Computed values

Formula; Case; Functional; Remark; Gibbs free energy of activation ΔG‡ at 25 °C for the greatest climb from the reactants or any previously reached minimum [kJ mol⁻¹]; Common logarithm of the transition-state theory (TST) rate per bond per second with 1 molar pre-associated etchant at 25 °C
the aqueous cleavage of the Al-O bond of Al(OH)2(H2O)-OSi(OH)3 (a cluster model of a silicate of Al) by HBr; 3 further explicit waters, etchant at 1 mol/L, its parts already together, a path on which the metal first binds the new group; PBE0-D3(BJ)/SMD//B3LYP-D4; "this method missed its lab check; the metal has fewer neighbors than in many solids, so may react far more easily than its film; the metal may hold too few waters; ωB97M-V's barriers on metals are below measured ones; forms with a further bridge, which can be much lower, were left out"; 58.9; 2.5